Calculated properties

TiGeSi in Cmmm, on the lattice of WGeSi by r²SCAN → theoretical band gap 0.00 eV
Mo3Ir in Pm-3n, +2% uniaxial strain along [111], other dimensions held by HSE12 → theoretical band gap 0.00 eV; vs measured: unstrained Mo3Ir (Pm-3n): band gap = 0 eV (a metal, no gap)
K2PtS2 in Immm, +2% biaxial strain in the (010) plane by HSE → theoretical band gap 2.35 eV
hexagonal La2O3 in P-3m1, +1.5% uniaxial strain along [11-20] by DD-RSH-CAM → theoretical band gap 6.42 eV; vs measured: unstrained La2O3 (P-3m1): band gap = 6.0 eV (approximate)
LuAlO3 in P21/m by r²SCAN → theoretical band gap 4.69 eV
orthorhombic La₃Y₃Hg₃Mg₂Al in Imm2, No. 44 by HSE → theoretical band gap 0.00 eV
cubic ScCdPd₄ in F4̄3m, No. 216, on the lattice of ScCdNi4 by HSE → theoretical band gap 0.00 eV
rhombohedral Mg₃Sn₂Se₅ in R3̄m, No. 166 by r2SCANh → theoretical band gap 1.15 eV
orthorhombic TaV₂Si₆ in C222, No. 21 by r²SCAN → theoretical band gap 0.00 eV
Ba6MgZnO8 in R32 by evGW@r2SCAN → theoretical band gap 3.75 eV
monoclinic BiSbSTe₂ in Cm, No. 8, +2% uniaxial strain along [010] by rVV10 → theoretical band gap 0.21 eV
monoclinic GaAlS₃ in Cc, No. 9 by GW (G₀W₀@r2SCAN) → theoretical band gap 3.98 eV